r2SCAN+D3(BJ) predicts that C12H8AgN5S3 (space group C2, monoclinic) has a S-site bond distance averaged over the first neighbor shell of 1.684 Å. r2SCAN+D3(BJ) gives RuS4 (ruthenium sulfide) (space group C2/c, monoclinic) a S-site bond distance averaged over the first neighbor shell of 2.059 Å. r2SCAN+D3(BJ) predicts that CH7P7S4 (space group Pc, monoclinic) has a S-site bond distance averaged over the first neighbor shell of 1.936 Å. rev-vdW-DF2 predicts that S2I (space group C2/m) has a S-site bond distance averaged over the first neighbor shell of 2.443 Å. HSE06+D3 gives C6H7NS3 (space group P21/m, monoclinic) a S-site bond distance averaged over the first neighbor shell of 1.692 Å.